First-principles data

[a dielectric-dependent hybrid + SOC] BiScO3/Ba0.5Pb0.5HfO3 on BiScO3(001) (remark: this method failed a lab check: barrier for electrons): ΔE_c (Ba0.5Pb0.5HfO3 relative to BiScO3) = 0.091 eV
[r²SCAN+rVV10] Ag(110) on a Ca3SnO(110) substrate: closest atomic contact across the interface = 2.70 Å, interface dipole Δ = 1.92 eV
[DFT (r2SCAN)] interface between HfRh and AlGaAs2(001): interface energy = 0.57 J m⁻²
[HSE06 + SOC] In0.1875Ga0.8125Sb/Al0.0625Ga0.9375Sb on In0.1875Ga0.8125Sb(001): ΔE_c (Al0.0625Ga0.9375Sb relative to In0.1875Ga0.8125Sb) = 0.111 eV, ΔE_v (In0.1875Ga0.8125Sb relative to Al0.0625Ga0.9375Sb) = -0.005 eV, computed energy gap of In0.1875Ga0.8125Sb = 0.372 eV, computed energy gap of Al0.0625Ga0.9375Sb = 0.477 eV
[r²SCAN with HSE06 band edges] TiIr on 4H-SiC(000-1) (remark: this method failed its lab check): n-SBH = 1.20 eV, p-SBH = 1.94 eV
[r²SCAN+rVV10] P4/mmm FePt(001) on Fm-3m CrN(100) (remark: this method failed a lab check: work of separation): work of separation W_sep = 2.70 J m⁻²
[r²SCAN+rVV10] Ta3AlC2(0001) on a TaN(10-11) (P-6m2) substrate: work of separation W_sep = 4.98 J m⁻², closest atomic contact across the interface = 2.42 Å, ΔΦ (Ta3AlC2 relative to TaN) = 0.75 eV
[DFT (r2SCAN)] Cu3Ta–a-Al2O3 interface (remark: a learned potential made the glass): metal work function after separation from the dielectric = 4.156 eV, rigid work of separation = 1.248 J m⁻²